Calculated properties

Compound	Space group	Method	Result
Ti3ZnN	Cmcm	r²SCAN	imaginary part of the dielectric constant due to interband transitions at 3 eV 14; imaginary part of the dielectric constant due to interband transitions at 5 eV 8.1
ScMo2B2	P4/mbm	r²SCAN	imaginary part of the dielectric constant due to interband transitions at 3 eV 20; imaginary part of the dielectric constant due to interband transitions at 5 eV 12
Nb2Pd4Pt	#12	r²SCAN	imaginary part of the dielectric constant due to interband transitions at 3 eV 31; imaginary part of the dielectric constant due to interband transitions at 5 eV 9.1
Sr4GaGe3	Pmm2	r²SCAN	imaginary part of the dielectric constant due to interband transitions at 3 eV 11; imaginary part of the dielectric constant due to interband transitions at 5 eV 5.5
Ca2GaN	#63	r²SCAN	imaginary part of the dielectric constant due to interband transitions at 0.5 eV 23; imaginary part of the dielectric constant due to interband transitions at 0.75 eV 31; imaginary part of the dielectric constant due to interband transitions at 1 eV 9.7; imaginary part of the dielectric constant due to interband transitions at 1.25 eV 5.9; imaginary part of the dielectric constant due to interband transitions at 1.5 eV 7.5; imaginary part of the dielectric constant due to interband transitions at 2 eV 13
Sr3Pt2P4	C2/m	r²SCAN	imaginary part of the dielectric constant due to interband transitions at 0.5 eV 13; imaginary part of the dielectric constant due to interband transitions at 0.75 eV 6.7; imaginary part of the dielectric constant due to interband transitions at 1 eV 7.7; imaginary part of the dielectric constant due to interband transitions at 1.25 eV 7.8; imaginary part of the dielectric constant due to interband transitions at 1.5 eV 9.3; imaginary part of the dielectric constant due to interband transitions at 2 eV 9.3
Rh2ZrGa	#225	r²SCAN	imaginary part of the dielectric constant due to interband transitions at 3 eV 19; imaginary part of the dielectric constant due to interband transitions at 5 eV 14
Ni3Cu2Ga2	#12	r²SCAN	imaginary part of the dielectric constant due to interband transitions at 0.5 eV 51; imaginary part of the dielectric constant due to interband transitions at 0.75 eV 42; imaginary part of the dielectric constant due to interband transitions at 1 eV 36; imaginary part of the dielectric constant due to interband transitions at 1.25 eV 26; imaginary part of the dielectric constant due to interband transitions at 1.5 eV 21; imaginary part of the dielectric constant due to interband transitions at 2 eV 15
ZrIn5	#123	r²SCAN	imaginary part of the dielectric constant due to interband transitions at 0.5 eV 113; imaginary part of the dielectric constant due to interband transitions at 0.75 eV 81; imaginary part of the dielectric constant due to interband transitions at 1 eV 68; imaginary part of the dielectric constant due to interband transitions at 1.25 eV 59; imaginary part of the dielectric constant due to interband transitions at 1.5 eV 56; imaginary part of the dielectric constant due to interband transitions at 2 eV 36
La2PtSe	#166	r2SCAN+rVV10	imaginary part of the dielectric constant due to interband transitions at 0.5 eV 48; imaginary part of the dielectric constant due to interband transitions at 0.75 eV 28; imaginary part of the dielectric constant due to interband transitions at 1 eV 17; imaginary part of the dielectric constant due to interband transitions at 1.25 eV 8.4; imaginary part of the dielectric constant due to interband transitions at 1.5 eV 9.8; imaginary part of the dielectric constant due to interband transitions at 2 eV 3.2
TiRh5Zn4	#123	r²SCAN	imaginary part of the dielectric constant due to interband transitions at 0.5 eV 66; imaginary part of the dielectric constant due to interband transitions at 0.75 eV 39; imaginary part of the dielectric constant due to interband transitions at 1 eV 26; imaginary part of the dielectric constant due to interband transitions at 1.25 eV 19; imaginary part of the dielectric constant due to interband transitions at 1.5 eV 18; imaginary part of the dielectric constant due to interband transitions at 2 eV 18
Sc2Pt2Zn	#127	r²SCAN	imaginary part of the dielectric constant due to interband transitions at 0.5 eV 94; imaginary part of the dielectric constant due to interband transitions at 0.75 eV 55; imaginary part of the dielectric constant due to interband transitions at 1 eV 38; imaginary part of the dielectric constant due to interband transitions at 1.25 eV 28; imaginary part of the dielectric constant due to interband transitions at 1.5 eV 20; imaginary part of the dielectric constant due to interband transitions at 2 eV 17